DFT results

crystal & space group & system & functional & remark & result \\
\hline
adsorbate-free W (110) facet & - & F atom (bonded to H, and to W of the surface) of intact adsorbed HF, at a coverage of 0.88/nm² & r2SCAN on r2SCAN+rVV10 geometries & at best metastable, as a reacted form is lower & Bader charge on F in the ground state -0.84 e; final-state Bader charge of F, including the core-hole charge -0.21 e; adsorbate's uptake of Bader electrons in response to core ionisation (overstates the charge transfer) 0.61 \\
rutile TiO2 & P42/mnm & F on O's site next to a vacancy of Ti, charge -3, atom: F with 2 Ti at 1.95 to 2.02 Å, part of the defect & DFT (r2SCAN) & - & ground-state Bader charge of F -0.73 e \\
clean β-Si3N4(0001) slab & - & F atom (in F4Mo; bonded to Mo; F-Mo 1.82 Å) of reacted MoF6 (split into F3Mo (on N) and 3 × F (on Si)), at a coverage of 0.67/nm² & r2SCAN on r2SCAN+rVV10 geometries & the surface is metastable, as it has a lower form; other products may be lower & Bader charge on F in the ground state -0.54 e \\
clean p(2×2)-reconstructed Si0.5Ge0.5(100) surface with asymmetric dimers & - & F atom (in F3S; bonded to S; F-S 1.60 Å) of reacted SF6 (split into F3S (on Ge), F (on Ge) and 2 × F (on Si)), at a coverage of 0.82/nm² & r2SCAN on r2SCAN+rVV10 geometries & one random arrangement of the alloy; other products may be lower & Bader charge on F in the ground state -0.66 e \\
adsorbate-free Mo (110) facet & - & F atom (bonded to C, and to Mo of the surface; one of 2 alike) of intact adsorbed CF2, at a coverage of 0.89/nm² & r2SCAN on r2SCAN+rVV10 geometries & at best metastable, as a reacted form is lower & Bader charge on F in the ground state -0.67 e; final-state Bader charge of F, including the core-hole charge -0.01 e; adsorbate's uptake of Bader electrons in response to core ionisation (overstates the charge transfer) 0.66 \\
AlN(0001) with 75% F coverage relative to the top-layer Al sites & - & surface F atom (bonded to Al, and to Si of the adsorbate; 0.1 Å above the adsorbate-free surface's top heavy atom) beside reacted SiMe3Cl (split into C3H9Si (on F) and Cl (on Al)), at a coverage of 1.00/nm² & r2SCAN on r2SCAN+rVV10 geometries & the slab has an unscreened polarization field; other products may be lower & Bader charge on F in the ground state -0.91 e; final-state Bader charge of F, including the core-hole charge -0.09 e \\
pristine GaN(10-10) & - & F atom (bonded to W; F-W 1.84 Å; one of 2 alike) of intact adsorbed WF6, at a coverage of 1.01/nm² & r2SCAN on r2SCAN+rVV10 geometries & partly dissociated, with a bond stretched by over 18% & Bader charge on F in the ground state -0.57 e; peak-to-peak variation of the initial-state fluorine 1s shift among like atoms 0.16 eV \\
adsorbate-free In2O3(111) in the bixbyite structure & - & F atom (bonded to 2 In of the surface) of reacted HF (split into F (on In) and H (on O)), at a coverage of 0.56/nm² & r2SCAN on r2SCAN+rVV10 geometries & other products may be lower & Bader charge on F in the ground state -0.79 e; final-state Bader charge of F, including the core-hole charge -0.03 e; adsorbate's uptake of Bader electrons in response to core ionisation (overstates the charge transfer) 0.24 \\